DFT results

When w-Al0.917Yb0.083N with a 180° domain wall on (10-10) (IDB* boundary (zigzag), random-alloy model with 216 sites, one configuration only) is calculated with r2SCAN+rVV10, the a (single domain) is 3.157 Å and the single-domain lattice constant c is 5.022 Å.

When rutile TiO2 with 1 Zn for Ti and 2 Sb for Ti in 8 formula units (lowest arrangement found, stress-free, space group Imm2, the ideal rutile cell's axes a ≤ b) is calculated with LDA (remark: not checked against measurements), the lattice parameter along the a axis is 4.590 Å, the b lattice parameter is 4.590 Å, the c lattice parameter is 2.995 Å, the V_cell/Z is 31.56 Å³ and the largest deviation of α, β or γ from 90° is 0.2 °.

We ran r2SCAN+rVV10 on perovskite-type SrTiO3 in which tin replaces 3 of the titanium atoms in 8 formula units (SQS, no configurational averaging, zero stress, space group: P1, pseudocubic axes: a ≤ b ≤ c) (remark: not checked against measurements) and found that its lattice parameter along the a axis is 3.938 Å, its b lattice parameter is 3.939 Å, its c lattice parameter is 3.974 Å, its V_cell/Z is 61.65 Å³, its average M–X–M angle between connected octahedra is 166.9 ° and its largest deviation of α, β or γ from 90° is 0.2 °.

When zinc blende Al0.75Sc0.25N with Ca on 2.08% of the cation sites and Hf on 2.08% of the cation sites (stress-free, one quasi-random Al34Sc12HfCaN48 cell) is calculated with r2SCAN (remark: not checked against measurements), the cell parameter a is 4.526 Å.

When a superlattice of alternating (110) layers of perovskite SrTiO3 and LaAlO3 (3 and 1 cation planes in turn, stress-free, space group Pmma, pseudocubic axes a ≤ b) is calculated with r2SCAN+rVV10 (remark: not checked against measurements), the lattice parameter along the a axis is 3.865 Å, the b lattice parameter is 3.865 Å, the c lattice parameter is 3.873 Å, the V_cell/Z is 57.87 Å³ and the average M–X–M angle between connected octahedra is 171.6 °.

When the perovskite phase of YScO3 (Pnma (No. 62), unstressed, pseudo-cubic axes ordered a ≤ b ≤ c) is calculated with r2SCAN+rVV10, the lattice parameter along the a axis is 3.931 Å, the b lattice parameter is 3.931 Å, the c lattice parameter is 3.939 Å and the V_cell/Z is 60.78 Å³.

When wurtzite Al0.75Sc0.25N alloyed with La at 16.7% of the cation sites ((0001) film, equibiaxial strain +3%, one SQS realization, cell contents Al28Sc12La8N48) is calculated with PBEsol (remark: not checked against measurements), the cell parameter a is 3.468 Å and the c-axis lattice constant is 4.977 Å.

When Sr-Si co-doped wurtzite GaN with 4.17% Sr and 4.17% Si on the cation sites (fully relaxed, single Ga44Sr2Si2N48 SQS) is calculated with r2SCAN+rVV10 (remark: not checked against measurements), the cell parameter a is 3.196 Å and the c-axis lattice constant is 5.205 Å.